Task: estimate the rev-vdW-DF2 result for MoOBr4 adsorbed on Mo(110) (remark: some starts fell apart, so it may be short-lived).
Answer: ΔE_ZPE,ads 0 eV, adsorbate net charge from Bader charge analysis -2.09 e, work function change upon adsorption at one adsorbate per 1.12 nm² 0.47 eV and highest adsorbate normal-mode frequency (harmonic approximation) 446 cm-1

Task: estimate the rev-vdW-DF2 result for MoCl3 adsorbed on Si-terminated tetragonal MoSi2(112) (remark: some starts fell apart, so it may be short-lived).
Answer: ΔE_ZPE,ads 0.03 eV, adsorbate net charge from Bader charge analysis -1.41 e, work function change upon adsorption at one adsorbate per 1.24 nm² 0.68 eV and highest adsorbate normal-mode frequency (harmonic approximation) 310 cm-1

Q: What does rev-vdW-DF2 give for CpH adsorbed on Si-terminated NbSi2(10-12)?
A: The ΔE_ZPE,ads is 0.05 eV, the adsorbate net charge from Bader charge analysis is -1.22 e, the work function change upon adsorption at one adsorbate per 1.53 nm² is -0.56 eV and the highest adsorbate normal-mode frequency (harmonic approximation) is 3108 cm-1.

Task: estimate the rev-vdW-DF2 result for SiF2 adsorbed on Si-terminated PtSi(011) (axes b < a < c).
Answer: ΔE_ZPE,ads 0.06 eV, adsorbate net charge from Bader charge analysis 0.27 e, work function change upon adsorption at one adsorbate per 1.58 nm² 0.24 eV and highest adsorbate normal-mode frequency (harmonic approximation) 842 cm-1